Computed values

At the r²SCAN+rVV10 level, a free-standing (111) slab of polar orthorhombic (Pca21) HfO<sub>2</sub> with 8 cation layers (polar axis: c, surface substitution: one O by 2 F, substitutions per face: 4, cell area: 45 Å²) (remark: not checked against measurements) shows a mean bond length of F bound to 1 cation (at the polarization's negative face) of 1.90 Å, a mean Bader charge of F bound to 1 cation (at the polarization's negative face) of -0.67 e, an avg. F bond length (F CN = 2, negative polar face) of 2.15 Å, a mean QTAIM charge of F coordinated by 2 cations at the negative-polarization surface of -0.75 e, an avg. F bond length (F CN = 3, negative polar face) of 2.22 Å and a mean QTAIM charge of F coordinated by 3 cations at the negative-polarization surface of -0.77 e. According to PBEsol, Mo (Im-3m) (under a constant hydrostatic pressure of 8 GPa, in shear on (112) along [-1-11], other stresses relaxed, stress and strain counted from the hydrostatic state) has a true shear stress τ at γ = 19.2% of 17.4 GPa and a true shear stress τ at γ = 21% of 16.6 GPa. According to r²SCAN ΔSCF on r²SCAN+rVV10 geometries, a Cl atom (bonded to Hf; accepting 3 H bonds from O) of intact adsorbed HfCp2Cl2 on Al<sub>2</sub>O<sub>3</sub> (amorphous, 7.2 surface OH per nm²) (adsorption density 0.90 nm⁻²) (remark: not checked against measurements; one small patch, and a learned potential made the glass; the surface is metastable, as it has a lower form) has a core-level Cl 2p3/2 binding-energy shift (relative to Cl bonded to Hf in gaseous HfCp2Cl2) of -0.77 eV, an initial-state part of the Cl 2p3/2 shift (relative to Cl bonded to Hf in gaseous HfCp2Cl2) of 0.19 eV and a final-state (screening) part of the Cl 2p3/2 shift (relative to Cl bonded to Hf in gaseous HfCp2Cl2) of -0.96 eV. At the harmonic transition-state theory on RPBE//rev-vdW-DF2 level, the H-elimination step cyclo[CH(CH<sub>2</sub>CH<sub>3</sub>)CH<sub>2</sub>CH<sub>2</sub>CH<sub>2</sub>CH<sub>2</sub>]* → cyclo[C(CH<sub>2</sub>CH<sub>3</sub>)CH<sub>2</sub>CH<sub>2</sub>CH<sub>2</sub>CH<sub>2</sub>]* + H* on an Ru(10-15) slab shows a log10 of the reverse rate constant in s⁻¹ at 300 °C, per site at unit coverages of 6.8 and a log10 of the reaction probability per gas-surface collision at 300 °C of -11.5. According to optB88-vdW//rev-vdW-DF2, CH<sub>3</sub>OH adsorbed on the Rh(111) surface precovered with 6.0 × 10^14 Cl atoms/cm² (slab cell with a surface area of 1.01 nm²) (remark: the same calculation in rev-vdW-DF2 missed its lab check on clean surfaces) has a ΔE<sub>ads</sub> (negative for stable adsorption) of -0.85 eV and a weakening of adsorption relative to the clean surface (positive if weaker) of -0.16 eV. At the r²SCAN level, an O atom (bonded to 2 In and 1 Zn; 2.69 Å from the defect) at interstitial H (charge -1; as a hydroxyl; nearest metals Zn at 2.4 Å, In at 2.7 Å, Zn at 2.8 Å, In at 2.9 Å and In at 2.9 Å) in amorphous InGaZnO<sub>4</sub> with a low mass density of 5.24 g cm⁻³ (remark: not checked against measurements; a learned potential made the glass; it may ionize in a larger cell; metals trap two of the electrons, and in HSE06 such forms are almost never as stable as charge +1; without the cell's charged background, about 0.2 eV higher per unit of positive charge; with the core hole its sign may differ) shows an initial-state O 1s core-level binding energy shift relative to the O average in the defect-free film of -0.64 eV and an initial-state oxygen 1s core-electron binding energy minus that of the same atom without the defect of -0.02 eV. According to r²SCAN+rVV10, the band of the symmetric Si-H stretch of SiH2 bonded to Ge and Si (mixed with the Si-H stretch of SiH3 bonded to Si; one mode per cell) at the reacting site after the step Si2H6(g) → Si2H5* + H* (at neighbouring atoms of two dimers in one row (bare Si and bare Ge)) on (2×1) reconstruction of clean Si(001) (2.4 nm² per periodic cell) (remark: not checked against measurements; this method's intensities are noisy on Si and Ge, and weak ones by twofold or more; the product may have lower forms) has an infrared intensity per cell for polarization perpendicular to the surface of 7.5 km/mol. At the HSE06 on r²SCAN geometries level, an O atom (bonded to 4 In and 1 Zn at 2.03 to 2.58 Å) in amorphous indium zinc oxide with an atomic In:Zn ratio of 5:1 (pristine structure from quench run 2) (remark: such values missed their lab check; a learned potential made the glass) shows a nuclear quadrupole coupling constant C_Q of ¹⁷O of -0.88 MHz. At the PBEsol ΔSCF on r²SCAN+rVV10 geometries level, a Mo atom (in F5Mo; bonded to 5 F, and to Co of the surface) of the adsorbed product of the step MoF6 → MoF5* + F* on bare Co(0001) slab (adsorption density 1.19 nm⁻²) (remark: not checked against measurements; the product may have lower forms; about the mean of a spin-split line; less sure for a transition metal in a compound) shows a Mo 3d5/2 BE shift from Mo with 6 bonded F neighbors in MoF<sub>6</sub> vapor (WF of the adsorbate-free surface added) of -8.40 eV. According to rev-vdW-DF2, Ni(CH<sub>2</sub>CCH<sub>2</sub>)* dissociation to Ni* + CH<sub>2</sub>CCH<sub>2</sub>* over Si-terminated NiSi<sub>2</sub>(111) (remark: this method puts whole depositions too far uphill) has an energy of reaction with all species adsorbed separately of -0.34 eV. According to LDA, layered hexagonal (held flat) Al0.75Sc0.25N with La on 16.7% of the cation sites (clamped to the wurtzite phase's (0001) plane at +3% biaxial strain, one quasi-random Al28Sc12La8N48 cell) (remark: the same calculation in HSE06 missed its lab check) has a computed band gap E<sub>g</sub> (counting any defect levels) of 1.2 eV. At the ωB97M-V/SMD//B3LYP-D4 level, aq. H<sub>2</sub>O<sub>2</sub> oxidation of GeH(SiH<sub>3</sub>)(OH)-SiH<sub>3</sub> (Ge-Si bond, SiGe cluster model) (3 extra explicit H2O, [etchant] = 1 M, multistep oxidation pathway) (remark: this method missed its lab check; ωB97M-V's barriers for Ge and SiGe are far above those from measured etch rates) shows a gas-phase electronic component of the free-energy barrier at 25 °C of -28.0 kJ/mol, an implicit-solvent correction to the activation free energy at 25 °C of 57.1 kJ/mol, a vibrational zero-point term in the activation Gibbs energy at T = 25 °C of 4.5 kJ/mol, a finite-temperature enthalpy correction to the Gibbs free energy barrier (without ZPVE) at 25 °C of -1.2 kJ/mol and a −TΔS contribution to ΔG‡ at 25 °C of 54.6 kJ/mol. According to r²SCAN+rVV10, a 4-layer stack of MoS2 in AbA CaC AbA BcB stacking (sites lettered from the bottom, anions in capitals) (remark: not checked against measurements) has a layer-resolved CBM weight (layer 1, numbered bottom to top) of 0.00 %, a layer-resolved CBM weight (layer 2, numbered bottom to top) of 100 %, a layer-resolved CBM weight (layer 3, numbered bottom to top) of 0.00 % and a layer-resolved CBM weight (layer 4, numbered bottom to top) of 0.00 %. At the HSE06 ΔSCF on r²SCAN geometries level, the Ge-Na pair (Ge<sub>Si</sub>–Na<sub>i</sub>) in alpha-quartz silicon dioxide (charge +1, atom: O with 1 Si at 1.64 Å, 1 Ge at 1.76 Å and 1 Na at 2.39 Å, 1.8 Å from the defect) (remark: such values missed their lab check) shows an O 1s core-level binding energy shift from the defect-free crystal of 1.03 eV. At the RPBE ΔSCF on r²SCAN+rVV10 geometries level, a C atom (in C2H4O; bonded to O and C, and to 3 W of the surface) of reacted acetic acid (split into C2H4O (on W) and O (on W)) on bare W(110) (coverage 0.88 per nm²) (remark: its lab check passed, but had no case like this; other products may be lower) shows a C 1s core-level binding energy relative to E<sub>F</sub> (calibrated against one experimental peak) of 284.81 eV. According to r²SCAN, B on C's site at the Si core of the Frank partial of vacancy type in SiC (silicon carbide) (P6<sub>3</sub>mc) (4H polytype, b = 1/4[0001], line direction ⟨11-20⟩, fault plane (0001), lowest-energy core found, one defect every 12.3 Å along the line) (remark: this method missed its lab check in Si) has a defect–dislocation binding energy for q = -1, positive for attraction of 1.16 eV and a defect–dislocation binding energy for q = 0, positive for attraction of 1.47 eV. At the r²SCAN-D4/SMD//B3LYP-D4 with no outer waters level, the aqueous equilibrium [Zr(H2O)8]⁴⁺ + F⁻ ⇌ [ZrF(H2O)7]³⁺ + H2O (remark: the same calculation in ωB97M-V/SMD missed its lab check; the method's mean absolute error on like measurements is 8.8 log units) shows a log10 of the stability constant at 25 °C of 29.3. At the r²SCAN level, N at the As position in cubic boron arsenide (neutral charge state) shows a direction-independent on-site spring constant k of nitrogen of 16.0 eV/Å². According to r²SCAN+rVV10, Bi single atom on free-standing 1L 1T-PtSe<sub>2</sub> with one V_Pt (remark: this method missed its lab check) has an energy at the penetration transition state, referenced to the free atom of -0.37 eV, an E<sub>TS</sub> for penetration vs. bulk Bi of 2.18 eV and an energy relative to an adatom on the pristine sheet at the transition state for passing through of 0.41 eV. At the PBEsol level, perovskite-phase SrTiO<sub>3</sub> with 2 yttrium substituted for strontium and 1 strontium vacancy for every 8 formula units (lowest arrangement found, stress-free, space group Pmm2, pseudocubic axes a ≤ b ≤ c) (remark: not checked against measurements) shows a unit-cell edge length a of 3.825 Å, a cell parameter along the b axis of 3.826 Å, a unit-cell edge length c of 3.984 Å, a V<sub>cell</sub>/Z of 58.31 Å^3 and an average cation–anion–cation bond angle between linked octahedra of 159.8 degrees. At the r²SCAN+rVV10 level, MoO2Cl2 adsorbed on a full inhibitor layer of butyltrihydroxysilane (bound by Si(nBu)(OH)3 → SiC4H11O3* + ½ H2; 5.6 per nm²) on bare TiN(100) (1.78 nm² cell) shows a shortest distance from the molecule's Mo to an inhibitor's H of 2.96 Å, a Δz of the precursor's Mo from the undisturbed layer's top heavy atom, positive above it of 3.0 Å and a net charge of the adsorbed molecule by Bader charge analysis of -0.22 e. According to r²SCAN-D4//PBE0-D3(BJ), the gas-phase reaction WO2Cl2 + H2O → WO2Cl(OH) + HCl (remark: not checked against measurements) has a ΔH_298K for the reaction of 14.1 kJ/mol. According to PBEsol, sphalerite-structure GaN:Y (4.17 at.% of cations) (zero stress, one Ga<sub>46</sub>Y<sub>2</sub>N<sub>48</sub> special quasirandom structure (SQS)) (remark: not checked against measurements) has an energy relative to the wurtzite phase of 17.7 meV per formula unit. According to ωB97M-V//ωB97X-D3(BJ), gaseous RuOI (name: iodooxoruthenium) (remark: the doublet is spin-contaminated, so the true gap may differ much; a ground state's spin is unsure) has a doublet–quartet electronic energy gap (E<sub>D</sub> − E<sub>Q</sub>) of 0.05 eV. According to r²SCAN on r²SCAN+rVV10 geometries, a surface Co atom (bonded to 7 Si, and to Hf of the adsorbate; 0.6 Å below the adsorbate-free surface's top heavy atom; one of 3 alike) beside reacted HfCl4 (split into Cl3Hf (on Co and Si) and Cl (on Co and Si)) on uncovered (111) face of CoSi<sub>2</sub> with a terminal silicon–cobalt–silicon trilayer (adsorption density 0.91 nm⁻²) (remark: other products may be lower) has a ground-state QTAIM charge of Co of -1.08 e, a Bader charge on core-ionised Co, counting the hole's positive charge of -0.80 e and a range of initial-state Co 2p3/2 core-level shifts among like atoms (max − min) of 0.10 eV. According to PBE0-D3(BJ)//ωB97X-D3(BJ), the dissociative (e,2e) reaction of gas-phase TaCl<sub>4</sub>(OCH<sub>2</sub>CF<sub>3</sub>) leading to neutral TaCl<sub>4</sub> and structurally rearranged OCH<sub>2</sub>CF<sub>3</sub>⁺ (remark: not checked against measurements) has a thermochemical threshold at 0 K of 11.84 eV. According to ωB97M-V//ωB97X-D3(BJ), the gas-phase dissociative electron attachment e⁻ + MgCl(OEt) → MgCl + OEt⁻ (remark: not checked against measurements) has a thermochemical threshold at 0 K of 2.47 eV. According to LAK on r²SCAN geometries, a Zn atom (bonded to 4 O at 1.85 to 2.13 Å) in amorphous mixed oxide of indium, gallium and zinc in the atomic proportions 2:2:1 (pristine structure from quench run 1) (remark: such values missed their lab check; a learned potential made the glass) has a ⁶⁷Zn C_Q of 35.0 MHz. According to r²SCAN, fcc Cu Σ9 (221)[1-10] symmetrical tilt grain boundary with Se impurity (substitutional at the most compressed Cu site, one solute per 0.77 nm²) (remark: this method missed its lab check) has an energy change on moving the solute from a substitutional site in bulk Cu to the segregation site of 0.11 eV. At the HSE06+rVV10 on r²SCAN+rVV10 geometries level, one Ag adatom on free-standing monolayer 1H-MoS<sub>2</sub> with two S vacancies, one per face at the closest possible separation, under 4% biaxial tensile strain (remark: the same calculation in r2SCAN+rVV10 missed its lab check) shows an adsorption energy at the most stable site, relative to the isolated atom (positive = bound) of 3.17 eV, an energy at the penetration transition state, referenced to the free atom of -1.78 eV, a lowest-energy-site energy with respect to an adatom on the pristine monolayer of -1.98 eV and an energy relative to an adatom on the pristine sheet at the transition state for passing through of -0.59 eV. According to PBEsol, ZnO (wurtzite), Be content 8.33% of cation sites ((0001)-oriented film at 0% biaxial strain, single Zn<sub>44</sub>Be<sub>4</sub>O<sub>48</sub> special quasirandom structure, monodomain) (remark: the same calculation in r2SCAN+rVV10 missed its lab check) has a piezoelectric strain coefficient d<sub>33</sub>,f of a clamped thin film, normal to the film plane of 5.29 pm/V. According to LDA, a coherent rutile TiO<sub>2</sub>/HfO<sub>2</sub> multilayer with periodic (101) stacking (2/1 cation-layer stacking, stress-free P21/c structure, axes of ideal rutile, monodomain, clamped-cell response at 0 K) (remark: the same calculation in r2SCAN+rVV10 missed its lab check; the rutile cell can't hold a distortion that may lower it; undoped rutile TiO2 comes out much too soft) has a mean static dielectric constant ε<sub>0</sub> of 163, a cross-plane static dielectric constant κ of 81.7, a zero-frequency relative permittivity along a of 150, a static relative permittivity along the b axis of 184 and a c-axis static dielectric constant of 153.